[DFT (r2SCAN)] Zr2Ru3Sb2 (space group #160): electronic dielectric constant = 23.7, lattice contribution to the permittivity ε_latt = 20.7, n = 4.86, double refraction = 0.077, reflectivity below the band gap = 0.434, electronic polarizability α_e = 27.1 Å³ per formula unit
[DFT (r2SCAN)] magnesite (magnesium carbonate): Δa/a (%) per 1% ΔV/V = 0.24, Δc/c (%) per 1% ΔV/V = 0.53
[DFT (r2SCAN)] Hf3TiO8 (space group #2): RMS atomic displacement (O, a axis, 298 K) = 0.072 angstrom, b-axis RMS displacement of O at 298 K = 0.074 angstrom, r.m.s. amplitude of thermal vibration of O along the c-axis at T = 298 K = 0.075 angstrom
[r2SCAN+SOC] Zn3BeS4 (space group #121), conduction-band electrons: (PF/τ)_max (300 K, abs(S) ≥ 100 μV/K) = 2.0 ×10¹⁰ W/(m K² s), (PF/τ)_max (600 K, abs(S) ≥ 100 μV/K) = 10 ×10¹⁰ W/(m K² s)